With GGA-PBEsol, we obtain for the (111) face of Cl6Rb2Re (space group Fm-3m) (11.5 Å thick) (remark: not the ground state) an E_vac − E_CBM of 4.23 eV.
Calculations on the (010) face of GeMgN2 (space group P2_1/c) (9.8 Å thick) with r2SCAN-L yield an E_vac − E_CBM of 3.08 eV.
Calculations on the (001) face of KNaSe2Zn (space group C2/c) (5.4 Å thick) with r²SCAN yield an E_vac − E_CBM of 2.25 eV.
Calculations on the (010) surface of In2Al2AsSb3 (space group P1) (6.6 Å film) with HSE12s yield an E_vac − E_CBM of 4.59 eV.